DFT results

| formula | space group | system | theory | remark | result |
|---|---|---|---|---|---|
| O3 V1 Zn1 | #2 | - | r2SCAN+U | - | first moment of the normalized zinc partial phonon density of states 172 1/cm; first moment of the normalized vanadium partial phonon density of states 324 1/cm; first moment of the normalized oxygen partial phonon density of states 453 1/cm |
| Ba2LaTaO6 | P21/c | - | r²SCAN | - | E_hull 0.0 meV atom⁻¹; energy of cohesion 6.68 eV per atom; crystallographic density D_x 7.08 g/cm3; SOC-corrected formation energy -3.375 eV per atom |
| Am1 I2 | #14 | - | r2SCAN+rVV10 | - | constant-volume specific heat capacity at 298 K 0.149 J g⁻¹ K⁻¹ |
| Hf1 O8 Si2 Zr1 | #119 | - | r²SCAN | - | maximum Pockels coefficient r_max 0.16 pm/V; maximum n³r 1.23 pm/V; highest n³r normalized by the relative permittivity in the field direction 0.10 pm/V |
| LBO (LiB3O5) | - | electrons | HSE06+SOC | - | (S²σ/τ)_max at T = 300 K 16 ×10¹⁰ W/(m K² s); (S²σ/τ)_max at T = 600 K 31 ×10¹⁰ W/(m K² s); (S²σ/τ)_max at T = 900 K 38 ×10¹⁰ W/(m K² s) |
| P2O5 | Fdd2 | - | r²SCAN | - | electron–LO-phonon coupling constant α_e 1.77; polaron binding energy E_pol (electron) 174 meV; effective mass of the electron polaron 0.76 m_e; valence-band Fröhlich constant 6.80; mean LO phonon frequency ω_LO 96 meV |
| Cu2 O4 Sc1 Y1 | #164 | - | r²SCAN | - | dω_max/dP 6.3 cm-1/GPa; mode Grüneisen parameter of the highest-frequency phonon 1.12; min. Grüneisen γ (modes ≥ 50 cm-1) -0.5; bulk modulus of elasticity 131 GPa |
| C4H18Cl6Hg3N2O2S2 | P-1 | electrons | HSE06+SOC | - | (S²σ/τ)_max at T = 300 K 4.8 ×10¹⁰ W/(m K² s); (S²σ/τ)_max at T = 600 K 10 ×10¹⁰ W/(m K² s); (S²σ/τ)_max at T = 900 K 12 ×10¹⁰ W/(m K² s) |
| Co1 In2 O6 Sn1 | #146 | - | r2SCAN+U | without LO-TO splitting | top zone-centre optical mode 631 1/cm |
| Ga1 N1 V3 | #63 | - | r²SCAN | - | upper limit of the phonon spectrum 643 1/cm; average phonon wavenumber 298 1/cm; first-moment Debye temperature 572 K; largest gap in the phonon spectrum 205 1/cm; phonon zero-point energy E_ZP 55.4 meV atom⁻¹; constant-volume specific heat capacity at 298 K 0.435 J g⁻¹ K⁻¹ |
| Gd3 O24 Y13 | #1 | - | r2SCAN and HSE06 | signs depend on the cell's orientation | d11 coefficient 0.1 pC/N; d12 coefficient 0.0 pC/N; d13 coefficient 0.0 pC/N; d14 coefficient 0.0 pC/N; d15 coefficient -0.1 pC/N; d16 coefficient 0.1 pC/N |
| La2W2O9 | P-1 | electrons | HSE06+SOC | - | Seebeck coefficient at 900 K and a carrier concentration of 1e+18 cm⁻³ -734 μV K⁻¹; Seebeck coefficient at 900 K and a carrier concentration of 1e+19 cm⁻³ -536 μV K⁻¹; Seebeck coefficient at 900 K and a carrier concentration of 1e+20 cm⁻³ -337 μV K⁻¹; Seebeck coefficient at 900 K and a carrier concentration of 1e+21 cm⁻³ -130 μV K⁻¹ |
| scheelite-type GdVO4 | - | temp. 600 K | r²SCAN | - | third- to second-order force ratio F_3/F_2 in percent at classical thermal displacements 20; four-phonon percentage of the total scattering rate of heat-carrying phonons 7; percentage of κ_lat carried by phonon coherences 15 |
| Ag1 Ga1 Se1 Te1 | #9 | - | r2SCAN+rVV10 and r2SCAN | - | strongest IR peak position 235 1/cm; I_IR of the strongest band 167 km/mol; IR intensity summed over all modes 604 km/mol; maximum polar LO phonon wavenumber 255 1/cm |
| F1 H4 Li1 N1 O3 P1 | #14 | - | r2SCAN and r2SCAN+rVV10 | - | maximum polar LO phonon wavenumber 3387 1/cm |
| Fe1 O6 Sb2 | #136 | - | PBEsol | - | resistivity ρ_a at T = 300 K 37 micro-ohm cm; electrical resistivity along the c axis at 300 K 43 micro-ohm cm |